Simulation summary

compound, system, functional, remark, principal ²⁹Si hyperfine value (smallest in size) [MHz], principal ²⁹Si hyperfine value (middle in size) [MHz], principal ²⁹Si hyperfine value (largest in size) [MHz]
4H-CSi, "defect pair of a vanadium-on-Si substitution and a C vacancy, 4H polytype, charge +1, spin 1, on the hexagonal site of C and the hexagonal site of Si, about C3v symmetry, nucleus: Si with 4 C at 1.86 to 1.90 Å, 3.09 Å from the atom with the most spin, mean of 6 alike", HSE, the isotropic part lacks core polarization, -11.6, -11.7, -13.6